Ca3Ga2P4 (C2/c): theory against experiment

### Density
| source | value | notes |
|---|---|---|
| HSE06 | 3.16 g/cm³ | calculated |
| r2SCAN | 3.18 g/cm³ | calculated |
| r2SCAN+rVV10 | 3.21 g/cm³ | calculated |
| experiment | 3.174 g/cm³ | monoclinic, single crystal, 200 K, X-ray density |